Calculated properties

compound, case, method, remark, vertical transition level for charge +1 to 0 above the VBM of 4H-SiC [eV], "E(q = 0, geometry of q = +1) − E(q = 0, relaxed geometry) [eV]", vertical transition level for charge 0 to +1 above the VBM of 4H-SiC [eV], "E(q = +1, geometry of q = 0) − E(q = +1, relaxed geometry) [eV]", mass-weighted distortion ΔQ (+1/0) [amu^½ Å]
interstitially incorporated C close to where the Al2O3 film meets the 4H-SiC(0001) substrate, "5.4 Å into the 4H-SiC from interface 2, the C face, (000-1), of 4H-SiC against Al2O3, bonded to 1 C + 2 Si at charge +2, bonded to 4 Si at charge -2", DFT-HSE06, one site in one model; this method missed its lab check, 2.11, 0.53, 1.09, 0.49, 1.1
O substituting for C close to the interface of SiO2 with the polar 4H-SiC surfaces, "0.1 Å into the amorphous SiO2 from interface 2, the C face, (000-1), of 4H-SiC against SiO2, at a site bonded to 4 Si", DFT-HSE06, one site in one model; this method missed its lab check; includes rebonding, 2.92, 1.10, 0.23, 1.60, 8.5